crystal	symmetry	case	functional	remark	result
4H-silicon carbide	P6<sub>3</sub>mc, hexagonal	boron substituting for silicon (B<sub>Si</sub>), 4H, Si(h) site, q = -1	r2SCAN	-	shortest B–C distance around B (×3) 1.77 angstrom; B–C stretching force constant for the 3 nearest C neighbors 2.7 eV/Å²; B–C distance (4th nearest C atom) 1.78 angstrom; B–C stretching force constant for the 4th nearest C atom 2.2 eV/Å²
C	Fd-3m	interstitial B, neutral, 1 unpaired electron	HSE06	from a small supercell, whose images affect the defect strongly	nearest-neighbor B–C distance 1.57 angstrom; B–C stretching force constant for the nearest C atom 17.5 eV/Å²; distance between B and its 2nd closest neighboring C atom 1.57 angstrom; bond-stretching force constant between boron and its 2nd closest carbon atom 18.8 eV/Å²; 3rd shortest B–C interatomic distance 1.57 angstrom; spring constant for stretching between boron and the 3rd closest carbon atom 16.2 eV/Å²